formula & symmetry & system & measured & theory & remark & result \\
\hline
In₂SeS & #156 & 2D slab, 4 layers & - & HSE06@PBE & doubtful & electron affinity χ 4.44 eV \\
In₂CuAu₃ & #99 & (110) surface, 10.0 Å film & - & r2SCAN+D4 & doubtful: it includes the strain energy of another functional's geometry & surface formation energy 0.65 J m⁻² \\
Si₇C & #215 & neutral antisite silicon on the carbon sublattice (SiC), 32-atom cell, Si-rich & - & optB88-vdW & doubtful: it includes the strain energy of another functional's geometry & E_form -0.21 eV \\
defect chalcopyrite Ga₂CdSe₄ & - & aluminum-on-cadmium substitution (AlCd), 1 in 5 & - & vdW-DF2 & doubtful: it includes the strain energy of another functional's geometry & substitutional energy -0.15 eV \\
HgCdBr₄ & #12 & 2D slab, 2 layers & - & PBEsol+D3 & - & ionization potential (IP) 6.97 eV \\
HfZrSe4 & P-3m1 & neutral Hf-on-Zr antisite, 24-atom cell, from the pure elements & - & rev-vdW-DF2 & doubtful: it includes the strain energy of another functional's geometry & E_form -0.07 eV \\
alpha-GeS & - & - & band gap 1.65 eV & DFT-LDA & - & calculated electronic band gap 0.97 eV \\
corundum-type In2O3 & R-3c & (0001) surface, 9.7 Å film & In2O3 (Ia-3): electron affinity 4.5 eV & GGA-PBEsol & - & electron affinity χ 5.17 eV \\
AlGaInSb₃ & #8 & (010) surface, 13.3 Å film & - & GGA-PBEsol & - & average nearest-neighbor distance 2.675 Å; slab thickness between the outermost nuclei 11.70 Å; closest atom–atom distance 2.634 Å \\
SnTiO₄ & #65 & (010) surface, 13.3 Å film & - & GGA-PBEsol & - & electron affinity χ 5.49 eV \\
cubic Mg₂Ge & - & (111) surface, 3.7 Å film & bulk Mg2Ge (cubic, Fm-3m): band gap 0.55 eV & HSE06@PBE & - & calculated electronic band gap 1.10 eV \\
Al₃Ta₂Sc₂ & #65 & neutral antisite tantalum on the scandium sublattice (TaSc), 28-atom cell, from the pure elements & - & GGA-PBEsol & - & E_form 0.52 eV \\
CaF2-type NiSi₂ & - & arsenic-on-silicon substitution (AsSi), 1 in 16 & - & PET-MAD-S 1.6 (machine-learned potential) & - & substitutional energy 1.24 eV \\
NiFeBeSi & #216 & - & - & GGA-PBE & doubtful: it includes the strain energy of another functional's geometry & formation enthalpy -0.45 eV per atom \\
PtPdSi2 & Pmn21 & (010) surface, 16.6 Å film & - & r2SCAN meta-GGA & - & electron work function 4.95 eV \\
Nb2C & P-3m1 & (11-20) surface, 12.5 Å film & - & DFT-LDA & doubtful: it includes the strain energy of another functional's geometry & surface formation energy 3.37 J m⁻² \\
Al₂YN₃ & #164 & (10-10) surface, 8.1 Å film & - & BLYP & doubtful: it includes the strain energy of another functional's geometry & surface formation energy 2.11 J m⁻² \\
AgIn & P-6m2 & (11-20) surface, 9.7 Å film & - & PET-OMat-S (machine-learned potential) & - & surface formation energy 0.40 J m⁻² \\
famatinite-type Cu₃AsSe₄ & - & mercury-on-copper substitution (HgCu) (site 1 of 2), 1 in 12 & - & LAK & - & electronic DOS in a window of about ±0.4 eV centered on the Fermi energy 0.322 states/eV per atom \\
CoCsCl₃ & #194 & gallium-on-cobalt substitution (GaCo), 1 in 6 & - & GGA-PBE & - & net spin magnetization integrated over the cell 14 μ_B; maximum atom-resolved spin moment 2.471 μ_B \\
AlGaO₃ & #161 & (11-20) surface, 4.9 Å film & - & PET-OMAD-S (machine-learned potential) & - & surface formation energy 1.68 J m⁻² \\
Zn₅S₄Te & #119 & - & - & Stillinger-Weber (force field) & - & G_VRH 26.65 GPa; E_Hill 72.64 GPa; elastic constant C11 159.6 GPa; elastic constant C12 62.05 GPa; elastic constant C13 67.66 GPa; elastic constant C33 99.40 GPa \\
Sc₃GaYN₅ & #8 & - & - & GGA-PBEsol & - & energy of mixing ΔE_mix (reference states: Y₂Sc₃N₅ and Ga₂Sc₃N₅, both in space group C2/m) 31.40 meV/atom \\
Ge3SiO8 & R-3 & Sb substituting for Ge, 1 in 6 & - & SCAN & doubtful: it includes the strain energy of another functional's geometry & substitutional energy 2.24 eV \\